Calculated properties

formula & space group & theory & result \\
\hline
Y2(CN2)NCl & Cmmm & r²SCAN shifted to the HSE06 gap & n(0) 2.13; electronic contribution to the dielectric constant 4.55; index of refraction at 589 nm 2.20; long-wavelength Δn 0.135; optical anisotropy Δn (589 nm) 0.149; reciprocal dispersive power 23 \\
KBaRhF6 & F-43m & r²SCAN shifted to the HSE06 gap & n(0) 1.60; electronic contribution to the dielectric constant 2.55; index of refraction at 589 nm 1.61; reciprocal dispersive power 64; absorption threshold for vertical transitions at α = 1 μm⁻¹ 4.93 eV; calculated onset–gap separation (E_onset − E_gap) 0.29 eV \\
BaTa2V2O11 & R-3m & r²SCAN shifted to the HSE06 gap & n(0) 2.00; electronic contribution to the dielectric constant 4.01; index of refraction at 589 nm 2.06; long-wavelength Δn 0.016; optical anisotropy Δn (589 nm) 0.011; reciprocal dispersive power 23 \\
CaB12H12 & C2/c & r²SCAN shifted to the HSE06 gap & n(0) 1.83; electronic contribution to the dielectric constant 3.34; index of refraction at 589 nm 1.86; long-wavelength Δn 0.025; optical anisotropy Δn (589 nm) 0.027; reciprocal dispersive power 40 \\
TlPbBr3 & R3c & r²SCAN+rVV10 shifted to the HSE06 gap & n(0) 2.16; electronic contribution to the dielectric constant 4.68; index of refraction at 589 nm 2.29; long-wavelength Δn 0.065; optical anisotropy Δn (589 nm) 0.076; reciprocal dispersive power 12 \\
La2CoSnO6 & C2/m & r²SCAN+U shifted to the HSE06 gap & n(0) 2.07; electronic contribution to the dielectric constant 4.29; index of refraction at 589 nm 2.11; long-wavelength Δn 0.061; optical anisotropy Δn (589 nm) 0.065; reciprocal dispersive power 35 \\
Na4NdPu3S8 & R-3m & r²SCAN shifted to the HSE06 gap & n(0) 2.27; electronic contribution to the dielectric constant 5.14; index of refraction at 589 nm 2.46; long-wavelength Δn 0.251; optical anisotropy Δn (589 nm) 0.397; absorption threshold for vertical transitions at α = 1 μm⁻¹ 2.33 eV \\
KTlNbCl6 & P-31c & r²SCAN+rVV10 shifted to the HSE06 gap & n(0) 1.93; electronic contribution to the dielectric constant 3.72; index of refraction at 589 nm 1.76; long-wavelength Δn 0.141; optical anisotropy Δn (589 nm) 0.141; absorption threshold for vertical transitions at α = 1 μm⁻¹ 1.57 eV \\
FeAmO3 & Pnma & r²SCAN+U shifted to the HSE06 gap & n(0) 2.31; electronic contribution to the dielectric constant 5.35; index of refraction at 589 nm 2.44; long-wavelength Δn 0.067; optical anisotropy Δn (589 nm) 0.103; reciprocal dispersive power 9.6 \\
Ba14Sn3As12 & R3 & r²SCAN+rVV10 shifted to the HSE06 gap & n(0) 3.12; electronic contribution to the dielectric constant 9.77; index of refraction at 589 nm 3.99; long-wavelength Δn 0.123; optical anisotropy Δn (589 nm) 0.674; absorption threshold for vertical transitions at α = 1 μm⁻¹ 1.56 eV \\
MgUB2O7 & Pbcm & r²SCAN shifted to the HSE06 gap with spin–orbit coupling & n(0) 1.72; electronic contribution to the dielectric constant 2.97; index of refraction at 589 nm 1.75; long-wavelength Δn 0.045; optical anisotropy Δn (589 nm) 0.037; reciprocal dispersive power 34 \\
K2SrCdF6 & P2_1/c & r²SCAN shifted to the HSE06 gap & n(0) 1.44; electronic contribution to the dielectric constant 2.06; index of refraction at 589 nm 1.44; long-wavelength Δn 0.002; optical anisotropy Δn (589 nm) 0.003; reciprocal dispersive power 89 \\
La2PuO6 & Immm & r²SCAN shifted to the HSE06 gap & n(0) 2.41; electronic contribution to the dielectric constant 5.82; index of refraction at 589 nm 2.71; long-wavelength Δn 0.106; optical anisotropy Δn (589 nm) 0.141; absorption threshold for vertical transitions at α = 1 μm⁻¹ 1.96 eV \\
C20H22Cl2CuN2O2 & P-1 & r²SCAN+rVV10 shifted to the HSE06 gap & n(0) 1.81; electronic contribution to the dielectric constant 3.28; index of refraction at 589 nm 1.87; long-wavelength Δn 0.477; optical anisotropy Δn (589 nm) 0.546; reciprocal dispersive power 18 \\
Li2Fe(CO3)2 & P2_1/c & r²SCAN+U shifted to the HSE06 gap & n(0) 1.54; electronic contribution to the dielectric constant 2.37; index of refraction at 589 nm 1.56; long-wavelength Δn 0.096; optical anisotropy Δn (589 nm) 0.101; reciprocal dispersive power 48 \\
C9H10O4 & P2_1 & r²SCAN+rVV10 shifted to the HSE06 gap & n(0) 1.68; electronic contribution to the dielectric constant 2.83; index of refraction at 589 nm 1.72; long-wavelength Δn 0.127; optical anisotropy Δn (589 nm) 0.144; reciprocal dispersive power 28 \\